First-principles data

With rev-vdW-DF2//r²SCAN+rVV10, we obtain for the reaction N-H* + B2H6 → N-B2H5* + H2 on a-Si2N2O (NH2: 1.7 nm⁻², OH: 3.4 nm⁻², NH: 3.4 nm⁻²) (supercell area of 1.18 nm²) (remark: r2SCAN+rVV10 missed its lab check on barriers; a lower path may exist; its edge-sharing tetrahedra may be unusually reactive; one patch of a glass that a learned potential made; other bonds change too; the slab has a lower form) an activation barrier from the adsorbed state of 1.27 eV, an apparent barrier (transition state vs. separated reactants) of 0.92 eV and a maximum barrier from a local minimum on the reaction path of 1.37 eV.
Calculations on an O atom (neighbours Zn at 1.97 Å (which has 5 O), In at 2.06 Å (3 O), In at 2.28 Å (6 O); 3.36 Å from the defect) at an O vacancy (charge +1; the missing O was bonded to 2 In and 2 Zn; nearest metals In at 1.8 Å, In at 2.3 Å, Zn at 2.5 Å, Zn at 2.9 Å and Zn at 2.9 Å) in a-In-Zn-O (cation ratio In:Zn = 1:3) with LAK on r²SCAN geometries (remark: a learned potential made the glass; it may ionize in a larger cell; this form is never the stable one in HSE06) yield a l = 0 component of the spin population in the atom's PAW augmentation sphere of 0.005 electrons and a p component of the local spin magnetization in the PAW sphere of 0.079 electrons.
Calculations on the polar Pca2₁ phase of HfO2 with 6.25 cat.% La and 3.12 cat.% Mo (stress-free, single Hf29La2MoO64 special quasirandom structure, collective polarization reversal through the nonpolar tetragonal intermediate) with r2SCAN (remark: not checked against measurements) yield a polarization switching barrier of 47.7 meV per formula unit, a relative energy of the reversed state (initial state = 0, dopants not redistributed) of -11.6 meV per formula unit and a spontaneous polarization P_s (half the switched charge along c) of 48.7 μC/cm².
With r²SCAN with semicore states, we obtain for an O atom (bonded to 1 In and 2 Ga at 1.81 to 2.09 Å) in amorphous indium gallium zinc oxide with an atomic ratio of In:Ga:Zn = 2:2:1 (sample 2, generated by quenching, no defect introduced) (remark: such values missed their lab check; a learned potential made the glass) a NQCC C_Q for ¹⁷O of 5.13 MHz.